When the Si(Al)-Mg(Al) associate in wurtzite AlN (charge 0, C1 symmetry, atom: the defect's Si, with 4 N as neighbours) is calculated with RPBE at r²SCAN's lattice, the Einstein frequency along the stiffest axis (all other atoms fixed) is 581 1/cm. When the O(i)-O(i) associate in ZrHfO4 [Pc] (polar orthorhombic phase, Hf and Zr in alternate (001) planes, charge +2, at a 3-fold site of O, C1 symmetry, atom: the O with the shortest nearest-neighbour distance of the defect's 3, with 1 O, 2 Hf and 2 Zr as neighbours) is calculated with DFT (r2SCAN) (remark: the structure may be metastable in r2SCAN), the Einstein frequency along the stiffest axis (all other atoms fixed) is 742 1/cm, the middle principal Einstein frequency of the atom with the rest of the lattice held fixed is 478 1/cm and the single-atom vibrational frequency in the softest direction with all other atoms frozen is 299 1/cm. When the P(Si)-C(Si) associate in 3C-SiC (3C polytype, charge +1, Cs symmetry, atom: the defect's C, with 4 C as neighbours) is calculated with DFT (r2SCAN), the Einstein frequency along the stiffest axis (all other atoms fixed) is 703 1/cm, the middle principal Einstein frequency of the atom with the rest of the lattice held fixed is 693 1/cm and the single-atom vibrational frequency in the softest direction with all other atoms frozen is 653 1/cm. When Mg on In's site next to O on P's site in zinc-blende InP [F-43m] (charge 0, C3v symmetry, atom: the defect's Mg, with 1 O and 3 P as neighbours) is calculated with DFT (r2SCAN), the Einstein frequency along the stiffest axis (all other atoms fixed) is 260 1/cm, the middle principal Einstein frequency of the atom with the rest of the lattice held fixed is 247 1/cm and the single-atom vibrational frequency in the softest direction with all other atoms frozen is 246 1/cm. When interstitial H next to interstitial H in cubic Y2O3 [Ia-3] (charge 0, C1 symmetry, atom: the defect's H nearest to Y, with 4 Y and 6 O as neighbours) is calculated with DFT (r2SCAN) (remark: the structure may be metastable in r2SCAN), the Einstein frequency along the stiffest axis (all other atoms fixed) is 1224 1/cm, the middle principal Einstein frequency of the atom with the rest of the lattice held fixed is 1129 1/cm and the single-atom vibrational frequency in the softest direction with all other atoms frozen is 938 1/cm.